{"compound": "Fe7Al2", "space_group": "P-3m1", "system": "+1.2% isotropic strain within the (0001) plane", "method": "HSE12s", "net magnetization [μ_B/atom]": 2.4}
{"compound": "ordered VSe0.75S1.25", "space_group": "Cm", "method": "rVV10", "net magnetization [μ_B/atom]": 0.2}
{"compound": "Fe7Ga", "space_group": "I4/mmm", "system": "+1.5% isotropic strain within the (110) plane", "method": "hybrid DFT (HSE06)", "net magnetization [μ_B/atom]": 2.5}
{"compound": "NbVAu8", "space_group": "Cmmm", "method": "r2SCAN+D3(BJ)", "net magnetization [μ_B/atom]": 0.1}
{"compound": "Co2PdPt5", "space_group": "I4/mmm", "method": "DFT (r2SCAN)", "net magnetization [μ_B/atom]": 0.8}
{"compound": "ZrVRu2", "space_group": "P4/mmm", "method": "AM05", "net magnetization [μ_B/atom]": 0.2}
{"compound": "NaFeO6Br", "space_group": "P312", "method": "DFT (r2SCAN)", "net magnetization [μ_B/atom]": 0.2}
{"compound": "CoAlGe", "space_group": "P4/nmm", "system": "-1% isotropic strain within the (110) plane", "method": "hybrid DFT (HSE06)", "net magnetization [μ_B/atom]": 0.2}
{"compound": "MnMg3Se4", "space_group": "P-42m", "method": "HISS", "net magnetization [μ_B/atom]": 0.0}
{"compound": "Mn3Ge", "space_group": "Fm-3m", "method": "DFT (r2SCAN)", "net magnetization [μ_B/atom]": 2.6, "experiment": "Mn3Ge (D0_22, I4/mmm): saturation moment per atom 0.23 μB (298 K, composition Mn3.4Ge)"}
{"compound": "L21 CrFe2Ga", "method": "AM05", "net magnetization [μ_B/atom]": 0.3, "experiment": "saturation moment per atom 0.65 μB (L2_1)"}
{"compound": "Zr2VFe3", "space_group": "R-3m", "system": "pressurized to 12 GPa", "method": "DFT (PBEsol)", "net magnetization [μ_B/atom]": 0.2}
{"compound": "VMoSSe3", "space_group": "P3m1", "method": "r2SCAN+rVV10", "net magnetization [μ_B/atom]": 0.2}
{"compound": "Cu3Au-type MnNi3", "system": "+2% strain applied along the [110] axis", "method": "DFT (r2SCAN)", "net magnetization [μ_B/atom]": 1.4, "experiment": "unstrained MnNi3 (Cu3Au(L1_2) type, ordered, Pm-3m): saturation moment per atom 1.1 μB (extrapolated to 0 K, highest reported value)"}
{"compound": "CrAgSe4", "space_group": "P2/m", "method": "GAM", "net magnetization [μ_B/atom]": 0.0}
{"compound": "CaFe2S4", "space_group": "I4/m", "method": "MS-PBEl", "net magnetization [μ_B/atom]": 0.0}